Relaxed structures from a DFT study of interstitial N at the threading edge (a-type) dislocation in SiC (P63mc)

They can include metastable forms and reference structures, such as a clean host or a free molecule. Learned potentials proposed many of the starting structures, and made any amorphous part.

The defect in the perfect supercell (C240NSi240, charge -1), relaxed in r2SCAN:
481
Lattice="15.3883 -15.992 0 15.3883 15.992 0 0 0 10.0766" pbc="T T T"
Si 13.821 -13.313 0.01
Si 12.297 -10.653 0.006
Si 18.459 -10.674 0.002
Si 15.364 -10.632 0.013
Si 13.841 -7.983 0.003
Si 16.926 -7.997 0.002
Si 20.003 -8.005 0
Si 18.468 -5.335 0
Si 21.543 -5.337 0
Si 24.621 -5.334 0
Si 20.005 -2.669 -0.001
Si 23.079 -2.67 0.001
Si 26.157 -2.667 0.003
Si 21.535 -0.002 0.001
Si 24.601 -0.002 0.005
Si 27.659 0.002 0.013
Si 23.072 2.665 0.002
Si 26.142 2.667 0.007
Si 24.614 5.33 0.001
Si 12.314 10.665 -0.001
Si 13.854 13.336 0.003
Si 16.863 -13.261 0.076
Si 30.686 0.02 0.076
C 3.063 0.007 1.805
C 13.833 -13.321 1.9
C 16.908 -13.291 1.942
C 12.303 -10.657 1.894
C 18.461 -10.662 1.893
C 15.378 -10.647 1.903
C 7.697 -8.001 1.884
C 10.772 -7.996 1.887
C 13.846 -7.989 1.891
C 16.927 -7.995 1.891
C 20.004 -8 1.889
C 6.165 -5.339 1.876
C 9.24 -5.335 1.879
C 12.314 -5.329 1.884
C 15.392 -5.33 1.887
C 18.468 -5.333 1.888
C 21.543 -5.335 1.889
C 24.62 -5.334 1.889
C 4.629 -2.676 1.865
C 7.708 -2.672 1.868
C 10.782 -2.667 1.878
C 13.856 -2.666 1.883
C 16.931 -2.667 1.886
C 20.004 -2.668 1.888
C 23.078 -2.669 1.89
C 26.155 -2.668 1.893
C 6.171 -0.006 1.865
C 9.247 -0.003 1.875
C 12.32 0 1.881
C 15.393 0 1.884
C 18.465 -0.001 1.887
C 21.537 -0.003 1.889
C 24.607 -0.003 1.893
C 27.678 -0.002 1.903
C 30.734 -0.004 1.942
C 4.612 2.655 1.877
C 7.697 2.661 1.878
C 10.776 2.664 1.881
C 13.853 2.666 1.883
C 16.927 2.666 1.885
C 20.001 2.664 1.887
C 23.075 2.664 1.89
C 26.148 2.665 1.895
C 6.153 5.324 1.885
C 9.234 5.328 1.884
C 12.312 5.331 1.884
C 15.389 5.332 1.884
C 18.465 5.331 1.885
C 21.541 5.329 1.886
C 24.617 5.329 1.89
C 7.693 7.991 1.887
C 10.772 7.995 1.886
C 13.851 7.998 1.885
C 16.928 7.998 1.884
C 20.006 7.995 1.883
C 12.31 10.661 1.889
C 15.39 10.666 1.885
C 18.47 10.662 1.878
C 13.844 13.329 1.893
C 16.932 13.334 1.877
Si 15.374 -14.209 2.54
Si 13.843 -11.545 2.529
Si 9.234 -8.886 2.518
Si 12.309 -8.882 2.522
Si 15.384 -8.877 2.526
Si 18.466 -8.89 2.523
Si 21.542 -8.894 2.518
Si 7.7 -6.223 2.511
Si 10.776 -6.22 2.514
Si 13.851 -6.216 2.519
Si 16.929 -6.221 2.52
Si 20.005 -6.225 2.52
Si 23.082 -6.225 2.519
Si 6.166 -3.556 2.499
Si 9.242 -3.557 2.506
Si 12.316 -3.553 2.513
Si 15.392 -3.555 2.517
Si 18.467 -3.558 2.519
Si 21.542 -3.559 2.52
Si 24.619 -3.558 2.521
Si 1.554 -0.865 2.493
Si 4.599 -0.878 2.454
Si 7.703 -0.895 2.499
Si 10.78 -0.89 2.509
Si 13.855 -0.889 2.514
Si 16.929 -0.89 2.517
Si 20.002 -0.892 2.519
Si 23.074 -0.893 2.522
Si 26.147 -0.891 2.527
Si 3.064 1.75 2.494
Si 6.152 1.766 2.503
Si 9.235 1.773 2.509
Si 12.313 1.776 2.513
Si 15.39 1.777 2.515
Si 18.464 1.776 2.517
Si 21.538 1.775 2.52
Si 24.613 1.775 2.524
Si 27.688 1.776 2.53
Si 4.611 4.428 2.514
Si 7.692 4.434 2.513
Si 10.772 4.44 2.514
Si 13.851 4.443 2.515
Si 16.927 4.444 2.516
Si 20.002 4.443 2.517
Si 23.079 4.441 2.52
Si 26.155 4.442 2.524
Si 9.233 7.104 2.516
Si 12.313 7.109 2.516
Si 15.39 7.111 2.515
Si 18.467 7.111 2.514
Si 21.544 7.108 2.515
Si 10.773 9.772 2.519
Si 13.854 9.778 2.517
Si 16.931 9.78 2.513
Si 20.009 9.776 2.51
Si 12.312 12.439 2.523
Si 15.396 12.45 2.514
Si 18.473 12.448 2.503
Si 16.92 -11.534 2.55
Si 29.218 -0.893 2.55
C 15.367 -14.205 4.429
C 13.842 -11.544 4.424
C 16.918 -11.538 4.436
C 9.237 -8.89 4.412
C 12.311 -8.883 4.416
C 15.385 -8.876 4.418
C 18.465 -8.889 4.419
C 21.543 -8.891 4.413
C 7.709 -6.231 4.404
C 10.781 -6.223 4.408
C 13.854 -6.216 4.412
C 16.93 -6.22 4.415
C 20.006 -6.225 4.415
C 23.082 -6.224 4.414
C 6.185 -3.573 4.388
C 9.253 -3.563 4.4
C 12.323 -3.556 4.407
C 15.395 -3.555 4.411
C 18.468 -3.557 4.413
C 21.542 -3.559 4.415
C 24.618 -3.558 4.416
C 1.536 -0.876 4.414
C 4.657 -0.912 4.357
C 7.726 -0.902 4.388
C 10.791 -0.893 4.402
C 13.86 -0.89 4.408
C 16.931 -0.891 4.411
C 20.002 -0.892 4.413
C 23.073 -0.893 4.416
C 26.145 -0.892 4.42
C 29.22 -0.889 4.436
C 3.065 1.77 4.414
C 6.159 1.768 4.401
C 9.24 1.773 4.405
C 12.316 1.776 4.408
C 15.391 1.776 4.41
C 18.464 1.775 4.412
C 21.538 1.774 4.414
C 24.612 1.774 4.418
C 27.686 1.777 4.425
C 4.612 4.434 4.41
C 7.695 4.437 4.408
C 10.774 4.441 4.409
C 13.851 4.443 4.41
C 16.927 4.442 4.41
C 20.003 4.441 4.412
C 23.079 4.44 4.414
C 26.156 4.441 4.419
C 9.234 7.105 4.411
C 12.313 7.109 4.411
C 15.39 7.109 4.41
C 18.467 7.108 4.409
C 21.546 7.105 4.41
C 10.773 9.772 4.414
C 13.852 9.776 4.412
C 16.931 9.776 4.408
C 20.012 9.771 4.405
C 12.31 12.439 4.419
C 15.391 12.445 4.41
C 18.475 12.44 4.401
Si 15.38 -15.979 5.048
Si 16.91 -13.329 5.048
Si 12.305 -10.659 5.044
Si 15.38 -10.651 5.048
Si 18.464 -10.67 5.049
Si 7.7 -8.002 5.033
Si 10.774 -7.997 5.036
Si 13.848 -7.991 5.04
Si 16.929 -7.998 5.041
Si 20.004 -8.004 5.039
Si 6.172 -5.341 5.026
Si 9.244 -5.336 5.029
Si 12.317 -5.33 5.034
Si 15.393 -5.332 5.037
Si 18.468 -5.335 5.038
Si 21.543 -5.337 5.038
Si 24.621 -5.335 5.038
Si 4.649 -2.683 5.009
Si 7.715 -2.676 5.02
Si 10.785 -2.669 5.028
Si 13.858 -2.667 5.033
Si 16.931 -2.668 5.036
Si 20.005 -2.67 5.038
Si 23.08 -2.67 5.039
Si 26.157 -2.668 5.042
Si 3.126 -0.029 4.996
Si 6.187 -0.019 5.009
Si 9.252 -0.007 5.025
Si 12.322 -0.002 5.031
Si 15.394 -0.001 5.034
Si 18.466 -0.002 5.036
Si 21.538 -0.003 5.039
Si 24.61 -0.004 5.042
Si 27.682 -0.002 5.048
Si 4.608 2.649 5.029
Si 7.694 2.656 5.029
Si 10.774 2.663 5.031
Si 13.852 2.666 5.033
Si 16.927 2.666 5.035
Si 20.001 2.665 5.037
Si 23.076 2.663 5.04
Si 26.15 2.664 5.045
Si 6.151 5.319 5.033
Si 9.232 5.326 5.033
Si 12.311 5.331 5.033
Si 15.389 5.333 5.034
Si 18.465 5.333 5.034
Si 21.542 5.33 5.036
Si 24.619 5.328 5.039
Si 7.693 7.989 5.036
Si 10.772 7.995 5.036
Si 13.851 8 5.034
Si 16.929 8.001 5.033
Si 20.007 7.997 5.032
Si 12.313 10.663 5.039
Si 15.393 10.671 5.033
Si 18.473 10.667 5.029
Si 13.853 13.331 5.049
Si 16.936 13.342 5.029
Si 13.835 -13.321 5.054
C 3.456 -0.221 6.803
C 13.812 -13.308 6.944
C 16.845 -13.258 6.93
C 12.297 -10.652 6.933
C 18.46 -10.679 6.938
C 15.359 -10.619 6.932
C 10.773 -7.996 6.925
C 13.842 -7.981 6.928
C 16.928 -7.996 6.93
C 20.004 -8.005 6.928
C 6.19 -5.375 6.913
C 9.25 -5.341 6.917
C 12.317 -5.328 6.922
C 15.393 -5.331 6.925
C 18.469 -5.334 6.927
C 21.543 -5.337 6.927
C 24.621 -5.334 6.927
C 4.71 -2.774 6.889
C 7.735 -2.687 6.909
C 10.794 -2.67 6.916
C 13.861 -2.667 6.921
C 16.933 -2.668 6.924
C 20.005 -2.669 6.926
C 23.078 -2.67 6.928
C 26.155 -2.668 6.93
C 6.295 -0.027 6.89
C 9.291 -0.007 6.912
C 12.336 -0.001 6.919
C 15.398 -0.001 6.922
C 18.466 -0.002 6.925
C 21.534 -0.003 6.927
C 24.598 -0.003 6.93
C 27.645 0 6.933
C 30.677 0.033 6.931
C 4.609 2.642 6.914
C 7.705 2.661 6.918
C 10.782 2.666 6.92
C 13.855 2.666 6.922
C 16.927 2.665 6.923
C 20 2.664 6.925
C 23.071 2.663 6.928
C 26.139 2.666 6.934
C 6.153 5.321 6.923
C 9.236 5.33 6.922
C 12.314 5.333 6.922
C 15.389 5.332 6.923
C 18.464 5.33 6.923
C 21.54 5.327 6.925
C 24.616 5.326 6.927
C 7.694 7.99 6.925
C 10.774 7.997 6.925
C 13.852 8 6.923
C 16.927 7.996 6.921
C 20.007 7.99 6.921
C 23.093 7.979 6.921
C 12.314 10.665 6.928
C 15.393 10.668 6.922
C 18.475 10.655 6.918
C 13.859 13.338 6.938
C 16.942 13.343 6.914
Si 4.66 -4.495 7.543
Si 7.712 -4.458 7.544
Si 3.188 -1.897 7.509
Si 6.199 -1.801 7.533
Si 9.258 -1.783 7.544
Si 4.772 0.851 7.511
Si 7.763 0.877 7.543
Si 10.802 0.886 7.549
Si 18.441 -12.478 7.573
Si 12.283 -12.427 7.568
Si 15.336 -12.374 7.57
Si 10.763 -9.77 7.56
Si 16.923 -9.775 7.563
Si 19.999 -9.789 7.559
Si 13.83 -9.749 7.565
Si 9.237 -7.113 7.553
Si 12.308 -7.1 7.557
Si 15.389 -7.107 7.559
Si 18.467 -7.113 7.559
Si 21.542 -7.116 7.558
Si 10.781 -4.444 7.55
Si 13.855 -4.443 7.554
Si 16.931 -4.445 7.557
Si 20.006 -4.447 7.558
Si 23.082 -4.448 7.558
Si 26.16 -4.444 7.559
Si 12.325 -1.778 7.55
Si 15.396 -1.778 7.554
Si 18.468 -1.779 7.556
Si 21.541 -1.78 7.558
Si 24.616 -1.78 7.561
Si 27.695 -1.776 7.564
Si 13.862 0.889 7.552
Si 16.93 0.889 7.555
Si 20 0.887 7.557
Si 23.067 0.886 7.56
Si 26.126 0.889 7.566
Si 29.154 0.897 7.57
Si 6.149 3.538 7.551
Si 9.237 3.552 7.551
Si 12.315 3.556 7.552
Si 15.39 3.556 7.554
Si 18.463 3.555 7.555
Si 21.537 3.553 7.557
Si 24.608 3.553 7.561
Si 7.691 6.21 7.554
Si 10.772 6.219 7.554
Si 13.851 6.223 7.554
Si 16.926 6.222 7.553
Si 20.003 6.218 7.554
Si 23.082 6.211 7.556
Si 9.232 8.88 7.556
Si 12.313 8.888 7.556
Si 15.392 8.892 7.553
Si 18.468 8.884 7.551
Si 21.558 8.863 7.551
Si 13.857 11.561 7.559
Si 16.936 11.562 7.551
Si 15.408 14.254 7.573
Si 1.204 1.081 7.742
N 2.616 0.272 7.852
C 9.233 -7.11 9.447
C 4.634 -4.464 9.437
C 7.704 -4.451 9.439
C 10.777 -4.442 9.445
C 13.854 -4.442 9.449
C 3.11 -1.833 9.402
C 6.175 -1.788 9.431
C 9.248 -1.779 9.439
C 12.321 -1.777 9.445
C 15.394 -1.777 9.449
C 4.682 0.887 9.403
C 7.724 0.884 9.437
C 10.79 0.889 9.444
C 13.859 0.89 9.447
C 16.93 0.889 9.449
C 6.154 3.55 9.445
C 9.238 3.553 9.445
C 12.316 3.556 9.447
C 15.39 3.556 9.448
C 18.464 3.554 9.45
C 7.693 6.215 9.449
C 10.773 6.219 9.449
C 13.851 6.221 9.449
C 16.927 6.22 9.448
C 20.002 6.217 9.448
C 15.389 8.887 9.448
C 18.467 8.882 9.446
C 21.55 8.872 9.445
C 16.928 11.552 9.445
C 18.442 -12.455 9.468
C 12.282 -12.426 9.461
C 15.339 -12.384 9.467
C 10.76 -9.768 9.454
C 16.919 -9.771 9.459
C 20 -9.78 9.454
C 13.828 -9.75 9.459
C 12.305 -7.099 9.451
C 15.387 -7.106 9.454
C 18.466 -7.11 9.454
C 21.542 -7.113 9.452
C 16.93 -4.443 9.451
C 20.006 -4.445 9.452
C 23.081 -4.446 9.453
C 26.158 -4.444 9.454
C 18.468 -1.778 9.451
C 21.541 -1.779 9.453
C 24.614 -1.779 9.456
C 27.69 -1.775 9.459
C 20 0.888 9.451
C 23.066 0.888 9.454
C 26.125 0.891 9.46
C 29.163 0.899 9.468
C 21.536 3.553 9.452
C 24.606 3.555 9.456
C 23.078 6.214 9.45
C 9.232 8.881 9.451
C 12.311 8.886 9.451
C 13.851 11.555 9.454
C 15.389 14.242 9.468
C 1.306 1.021 9.616
Si 2.985 0.054 9.707
Si 10.768 -7.993 10.075
Si 6.164 -5.341 10.065
Si 9.237 -5.333 10.068
Si 12.311 -5.326 10.073
Si 15.39 -5.331 10.075
Si 4.629 -2.674 10.058
Si 7.704 -2.67 10.057
Si 10.779 -2.665 10.067
Si 13.855 -2.665 10.071
Si 16.93 -2.667 10.074
Si 6.171 -0.006 10.058
Si 9.249 -0.001 10.064
Si 12.321 0 10.07
Si 15.393 0 10.072
Si 18.465 -0.001 10.075
Si 4.613 2.636 10.06
Si 7.696 2.657 10.064
Si 10.776 2.664 10.069
Si 13.852 2.667 10.071
Si 16.927 2.666 10.073
Si 20 2.665 10.075
Si 6.153 5.32 10.072
Si 9.233 5.327 10.071
Si 12.312 5.332 10.072
Si 15.389 5.333 10.072
Si 18.464 5.332 10.073
Si 21.539 5.33 10.074
Si 7.694 7.99 10.074
Si 10.773 7.996 10.074
Si 13.852 8 10.073
Si 16.929 8 10.071
Si 20.006 7.996 10.07
Si 23.084 7.991 10.072
Si 15.394 10.668 10.072
Si 18.472 10.665 10.064
Si 16.949 13.343 10.06

The defect in the perfect supercell (C240NSi240, net moment 1 μB), relaxed in r2SCAN:
481
Lattice="15.3883 -15.992 0 15.3883 15.992 0 0 0 10.0766" pbc="T T T"
Si 13.819 -13.313 0.013
Si 12.297 -10.652 0.006
Si 18.46 -10.666 0.005
Si 15.367 -10.633 0.014
Si 13.842 -7.984 0.003
Si 16.926 -7.994 0.003
Si 20.003 -8.001 0.001
Si 18.467 -5.333 0
Si 21.542 -5.335 0
Si 24.619 -5.334 0
Si 20.004 -2.668 0
Si 23.078 -2.669 0.002
Si 26.153 -2.668 0.004
Si 21.535 -0.002 0.001
Si 24.601 -0.002 0.006
Si 27.659 0.001 0.015
Si 23.072 2.665 0.002
Si 26.141 2.668 0.008
Si 24.614 5.331 0.001
Si 12.31 10.663 0
Si 13.846 13.332 0.005
Si 16.868 -13.264 0.073
Si 30.69 0.016 0.074
C 3.066 0.007 1.806
C 13.835 -13.321 1.901
C 16.909 -13.295 1.938
C 12.303 -10.658 1.895
C 18.462 -10.661 1.895
C 15.38 -10.649 1.903
C 7.696 -8 1.883
C 10.771 -7.996 1.887
C 13.846 -7.99 1.891
C 16.927 -7.995 1.892
C 20.004 -7.999 1.89
C 6.163 -5.337 1.875
C 9.239 -5.334 1.879
C 12.314 -5.329 1.884
C 15.391 -5.33 1.888
C 18.467 -5.333 1.889
C 21.543 -5.335 1.889
C 24.619 -5.334 1.889
C 4.628 -2.676 1.863
C 7.707 -2.671 1.868
C 10.781 -2.666 1.878
C 13.856 -2.666 1.883
C 16.93 -2.666 1.886
C 20.004 -2.668 1.888
C 23.078 -2.669 1.89
C 26.154 -2.668 1.893
C 6.172 -0.003 1.861
C 9.246 -0.002 1.874
C 12.32 0 1.881
C 15.393 0 1.884
C 18.465 -0.001 1.887
C 21.537 -0.002 1.889
C 24.608 -0.002 1.894
C 27.679 -0.002 1.904
C 30.737 -0.003 1.939
C 4.615 2.659 1.877
C 7.698 2.662 1.877
C 10.777 2.665 1.881
C 13.853 2.666 1.883
C 16.928 2.666 1.885
C 20.002 2.665 1.887
C 23.075 2.664 1.89
C 26.149 2.665 1.896
C 6.154 5.325 1.885
C 9.234 5.329 1.883
C 12.313 5.332 1.884
C 15.389 5.333 1.884
C 18.465 5.332 1.885
C 21.541 5.33 1.886
C 24.617 5.329 1.89
C 7.693 7.992 1.887
C 10.772 7.995 1.886
C 13.851 7.998 1.885
C 16.928 7.998 1.883
C 20.006 7.996 1.882
C 12.309 10.661 1.889
C 15.39 10.666 1.886
C 18.469 10.662 1.878
C 13.843 13.328 1.895
C 16.93 13.332 1.879
Si 4.614 -0.885 2.449
Si 15.371 -14.208 2.541
Si 13.841 -11.544 2.53
Si 16.92 -11.531 2.549
Si 9.233 -8.886 2.518
Si 12.309 -8.881 2.522
Si 15.384 -8.876 2.526
Si 18.466 -8.886 2.523
Si 21.543 -8.89 2.518
Si 7.701 -6.223 2.51
Si 10.776 -6.22 2.514
Si 13.851 -6.215 2.519
Si 16.929 -6.219 2.521
Si 20.005 -6.223 2.52
Si 23.081 -6.224 2.519
Si 6.169 -3.559 2.498
Si 9.244 -3.557 2.506
Si 12.318 -3.554 2.513
Si 15.393 -3.554 2.517
Si 18.467 -3.556 2.519
Si 21.541 -3.558 2.52
Si 24.617 -3.558 2.522
Si 1.542 -0.874 2.492
Si 7.708 -0.895 2.496
Si 10.783 -0.89 2.508
Si 13.856 -0.889 2.514
Si 16.929 -0.89 2.517
Si 20.001 -0.891 2.52
Si 23.073 -0.892 2.522
Si 26.144 -0.892 2.527
Si 29.214 -0.894 2.549
Si 3.067 1.766 2.49
Si 6.157 1.771 2.501
Si 9.238 1.774 2.508
Si 12.315 1.777 2.513
Si 15.39 1.777 2.515
Si 18.464 1.776 2.518
Si 21.538 1.775 2.52
Si 24.611 1.775 2.524
Si 27.685 1.777 2.53
Si 4.613 4.435 2.515
Si 7.695 4.438 2.512
Si 10.774 4.442 2.514
Si 13.851 4.443 2.515
Si 16.927 4.443 2.516
Si 20.002 4.442 2.517
Si 23.078 4.441 2.52
Si 26.154 4.442 2.524
Si 9.234 7.105 2.517
Si 12.312 7.108 2.516
Si 15.39 7.11 2.515
Si 18.466 7.109 2.514
Si 21.544 7.107 2.515
Si 10.771 9.771 2.519
Si 13.851 9.776 2.517
Si 16.93 9.776 2.513
Si 20.009 9.773 2.509
Si 12.307 12.437 2.524
Si 15.39 12.445 2.516
Si 18.471 12.442 2.503
C 4.659 -0.91 4.344
C 15.37 -14.207 4.431
C 13.842 -11.545 4.425
C 16.92 -11.542 4.437
C 9.236 -8.889 4.412
C 12.311 -8.883 4.416
C 15.386 -8.878 4.418
C 18.466 -8.889 4.419
C 21.543 -8.89 4.413
C 7.707 -6.228 4.403
C 10.78 -6.222 4.408
C 13.853 -6.217 4.412
C 16.93 -6.221 4.415
C 20.005 -6.224 4.415
C 23.082 -6.224 4.414
C 6.181 -3.57 4.389
C 9.251 -3.562 4.4
C 12.322 -3.556 4.407
C 15.394 -3.556 4.411
C 18.468 -3.557 4.413
C 21.542 -3.559 4.415
C 24.618 -3.558 4.417
C 1.537 -0.878 4.409
C 7.725 -0.901 4.387
C 10.79 -0.893 4.401
C 13.859 -0.89 4.408
C 16.93 -0.891 4.411
C 20.002 -0.892 4.414
C 23.074 -0.893 4.416
C 26.146 -0.892 4.42
C 29.222 -0.889 4.436
C 3.07 1.775 4.406
C 6.162 1.769 4.399
C 9.241 1.773 4.403
C 12.317 1.776 4.407
C 15.391 1.776 4.41
C 18.465 1.775 4.412
C 21.538 1.774 4.415
C 24.612 1.774 4.418
C 27.687 1.777 4.426
C 4.614 4.434 4.412
C 7.696 4.438 4.408
C 10.775 4.442 4.408
C 13.851 4.443 4.41
C 16.927 4.443 4.41
C 20.003 4.441 4.412
C 23.079 4.44 4.414
C 26.156 4.441 4.419
C 9.234 7.106 4.411
C 12.313 7.109 4.411
C 15.39 7.11 4.41
C 18.467 7.108 4.409
C 21.545 7.106 4.41
C 10.772 9.772 4.414
C 13.852 9.777 4.412
C 16.93 9.776 4.408
C 20.011 9.772 4.405
C 12.31 12.439 4.42
C 15.392 12.446 4.413
C 18.475 12.44 4.4
Si 3.125 -0.025 4.939
Si 15.376 -15.98 5.044
Si 16.911 -13.329 5.044
Si 12.304 -10.658 5.044
Si 15.38 -10.651 5.047
Si 18.466 -10.667 5.048
Si 7.699 -8.002 5.033
Si 10.773 -7.997 5.036
Si 13.848 -7.991 5.04
Si 16.928 -7.997 5.041
Si 20.005 -8.002 5.039
Si 6.17 -5.342 5.024
Si 9.244 -5.336 5.028
Si 12.317 -5.33 5.034
Si 15.393 -5.331 5.037
Si 18.468 -5.334 5.038
Si 21.543 -5.336 5.039
Si 24.62 -5.334 5.039
Si 4.646 -2.683 4.999
Si 7.716 -2.675 5.018
Si 10.786 -2.669 5.027
Si 13.858 -2.667 5.033
Si 16.931 -2.667 5.036
Si 20.004 -2.669 5.038
Si 23.078 -2.67 5.04
Si 26.155 -2.669 5.042
Si 6.191 -0.015 4.998
Si 9.255 -0.005 5.022
Si 12.323 -0.001 5.03
Si 15.394 -0.001 5.034
Si 18.466 -0.002 5.036
Si 21.537 -0.003 5.039
Si 24.608 -0.003 5.042
Si 27.679 -0.001 5.047
Si 4.617 2.653 5.025
Si 7.7 2.66 5.027
Si 10.778 2.664 5.03
Si 13.853 2.666 5.033
Si 16.928 2.666 5.035
Si 20.001 2.665 5.037
Si 23.075 2.664 5.04
Si 26.148 2.665 5.045
Si 6.155 5.323 5.033
Si 9.235 5.328 5.032
Si 12.313 5.332 5.033
Si 15.389 5.332 5.034
Si 18.465 5.332 5.034
Si 21.541 5.33 5.036
Si 24.618 5.329 5.039
Si 7.694 7.991 5.036
Si 10.773 7.995 5.036
Si 13.851 7.999 5.035
Si 16.929 7.998 5.032
Si 20.007 7.995 5.032
Si 12.311 10.662 5.039
Si 15.392 10.667 5.033
Si 18.472 10.662 5.027
Si 13.849 13.328 5.048
Si 16.936 13.335 5.027
Si 13.832 -13.32 5.053
C 3.44 -0.192 6.769
C 13.817 -13.312 6.945
C 16.863 -13.269 6.936
C 12.299 -10.653 6.933
C 18.464 -10.678 6.937
C 15.365 -10.625 6.933
C 10.773 -7.996 6.925
C 13.844 -7.984 6.928
C 16.929 -7.997 6.93
C 20.004 -8.004 6.928
C 6.185 -5.364 6.912
C 9.248 -5.34 6.917
C 12.317 -5.329 6.922
C 15.393 -5.332 6.926
C 18.468 -5.334 6.927
C 21.543 -5.336 6.927
C 24.62 -5.334 6.927
C 4.7 -2.751 6.887
C 7.732 -2.685 6.907
C 10.792 -2.67 6.916
C 13.86 -2.667 6.921
C 16.932 -2.668 6.925
C 20.005 -2.669 6.927
C 23.078 -2.67 6.928
C 26.155 -2.669 6.931
C 6.286 -0.028 6.885
C 9.285 -0.007 6.91
C 12.333 -0.001 6.918
C 15.397 -0.001 6.922
C 18.466 -0.002 6.925
C 21.534 -0.003 6.927
C 24.599 -0.003 6.93
C 27.646 -0.002 6.933
C 30.675 0.021 6.934
C 4.613 2.636 6.916
C 7.706 2.662 6.916
C 10.782 2.666 6.919
C 13.855 2.667 6.921
C 16.928 2.666 6.923
C 20 2.664 6.925
C 23.072 2.664 6.928
C 26.142 2.666 6.934
C 6.154 5.322 6.922
C 9.236 5.331 6.921
C 12.314 5.333 6.922
C 15.389 5.333 6.922
C 18.464 5.331 6.923
C 21.54 5.329 6.925
C 24.616 5.328 6.928
C 7.693 7.991 6.925
C 10.773 7.997 6.925
C 13.852 8 6.924
C 16.927 7.997 6.921
C 20.007 7.992 6.921
C 23.091 7.984 6.921
C 12.313 10.664 6.928
C 15.392 10.669 6.923
C 18.473 10.658 6.917
C 13.856 13.334 6.937
C 16.948 13.349 6.917
Si 4.654 -4.493 7.542
Si 7.713 -4.457 7.545
Si 10.782 -4.444 7.55
Si 3.182 -1.915 7.543
Si 6.205 -1.802 7.535
Si 9.26 -1.783 7.544
Si 4.806 0.865 7.536
Si 7.767 0.883 7.541
Si 10.802 0.888 7.548
Si 18.45 -12.462 7.576
Si 12.283 -12.426 7.569
Si 15.337 -12.375 7.573
Si 10.763 -9.769 7.56
Si 13.831 -9.751 7.566
Si 16.924 -9.772 7.565
Si 20.002 -9.783 7.56
Si 9.237 -7.113 7.553
Si 12.308 -7.101 7.557
Si 15.389 -7.106 7.56
Si 18.468 -7.111 7.56
Si 21.543 -7.114 7.558
Si 13.856 -4.442 7.554
Si 16.931 -4.444 7.557
Si 20.006 -4.446 7.558
Si 23.081 -4.447 7.559
Si 26.158 -4.445 7.56
Si 12.325 -1.778 7.55
Si 15.396 -1.777 7.554
Si 18.468 -1.778 7.557
Si 21.54 -1.78 7.559
Si 24.613 -1.78 7.562
Si 27.689 -1.778 7.566
Si 13.863 0.889 7.552
Si 16.93 0.889 7.555
Si 20 0.888 7.557
Si 23.067 0.887 7.561
Si 26.123 0.889 7.567
Si 29.146 0.896 7.573
Si 6.159 3.545 7.55
Si 9.242 3.555 7.55
Si 12.317 3.556 7.552
Si 15.391 3.556 7.554
Si 18.464 3.555 7.555
Si 21.536 3.553 7.557
Si 24.607 3.554 7.562
Si 7.694 6.213 7.555
Si 10.774 6.22 7.554
Si 13.851 6.222 7.554
Si 16.927 6.221 7.554
Si 20.003 6.217 7.554
Si 23.081 6.213 7.556
Si 9.232 8.881 7.557
Si 12.312 8.886 7.556
Si 15.391 8.889 7.554
Si 18.467 8.881 7.551
Si 21.556 8.865 7.55
Si 13.852 11.555 7.56
Si 16.933 11.555 7.551
Si 15.392 14.238 7.576
Si 1.175 1.084 7.739
N 2.606 0.234 7.753
C 9.233 -7.109 9.447
C 4.629 -4.457 9.435
C 7.703 -4.449 9.439
C 10.777 -4.442 9.444
C 13.853 -4.442 9.449
C 3.098 -1.815 9.421
C 6.171 -1.785 9.431
C 9.246 -1.779 9.438
C 12.32 -1.777 9.445
C 15.394 -1.777 9.449
C 4.656 0.887 9.413
C 7.716 0.885 9.434
C 10.787 0.889 9.442
C 13.858 0.89 9.447
C 16.929 0.889 9.449
C 6.154 3.551 9.444
C 9.238 3.553 9.444
C 12.315 3.556 9.447
C 15.39 3.556 9.448
C 18.464 3.555 9.45
C 7.693 6.215 9.449
C 10.773 6.219 9.449
C 13.851 6.222 9.448
C 16.927 6.221 9.448
C 20.002 6.218 9.448
C 15.389 8.888 9.449
C 18.467 8.884 9.445
C 21.548 8.876 9.444
C 16.926 11.553 9.445
C 18.444 -12.452 9.469
C 12.285 -12.428 9.462
C 15.345 -12.393 9.469
C 10.761 -9.769 9.454
C 13.831 -9.754 9.46
C 16.92 -9.771 9.459
C 20.001 -9.779 9.455
C 12.306 -7.101 9.451
C 15.387 -7.106 9.454
C 18.466 -7.11 9.454
C 21.542 -7.112 9.453
C 16.93 -4.443 9.452
C 20.005 -4.445 9.453
C 23.08 -4.446 9.454
C 26.157 -4.444 9.454
C 18.467 -1.778 9.451
C 21.541 -1.779 9.453
C 24.614 -1.779 9.456
C 27.689 -1.775 9.46
C 20 0.888 9.452
C 23.068 0.888 9.455
C 26.129 0.891 9.461
C 29.173 0.898 9.469
C 21.537 3.554 9.452
C 24.607 3.555 9.456
C 23.078 6.216 9.45
C 9.232 8.882 9.452
C 12.311 8.886 9.451
C 13.849 11.554 9.455
C 15.385 14.238 9.469
C 1.34 1.001 9.603
Si 3.003 0.041 9.845
Si 7.695 -8 10.072
Si 10.769 -7.993 10.075
Si 6.165 -5.34 10.065
Si 9.239 -5.333 10.068
Si 12.312 -5.327 10.073
Si 15.391 -5.33 10.075
Si 4.632 -2.677 10.061
Si 7.707 -2.671 10.058
Si 10.781 -2.666 10.066
Si 13.856 -2.665 10.071
Si 16.93 -2.666 10.074
Si 6.173 -0.006 10.059
Si 9.249 -0.002 10.064
Si 12.321 0 10.069
Si 15.393 0 10.072
Si 18.465 -0.001 10.075
Si 4.615 2.653 10.064
Si 7.699 2.661 10.064
Si 10.778 2.665 10.068
Si 13.853 2.667 10.071
Si 16.927 2.666 10.073
Si 20 2.665 10.075
Si 6.155 5.325 10.073
Si 9.235 5.329 10.071
Si 12.313 5.332 10.072
Si 15.389 5.333 10.072
Si 18.464 5.332 10.073
Si 21.539 5.33 10.074
Si 7.694 7.992 10.075
Si 10.772 7.996 10.074
Si 13.851 7.998 10.073
Si 16.928 7.998 10.071
Si 20.006 7.995 10.07
Si 15.39 10.665 10.073
Si 18.47 10.662 10.065
Si 16.934 13.333 10.067
